Calculated properties

compound & space group & system & theory & result \\
\hline
Ra₂MgF₆ & I4/mmm, No. 139 & neutral Ra vacancy defect, 45 atoms/cell & DFT-PBEsol & total spin moment ms of the cell 2 Bohr magnetons; largest atomic spin magnetic moment 0.238 Bohr magnetons \\
SnSiGe₂ (010) surface & Pmc2₁, No. 26 & 14.2 Å thick hydrogen-passivated film & LAK & E_vac − E_VBM 4.34 eV \\
LaPd₄In₂ & I4/mmm, No. 139 & - & DFT-HSE06 & N(E) within ~0.4 eV of EF 0.339 states/eV per atom \\
Cs₂BaI₄ & C2/m, No. 12 & - & DFT-r2SCAN & volume per atom 53.4 A^3/atom \\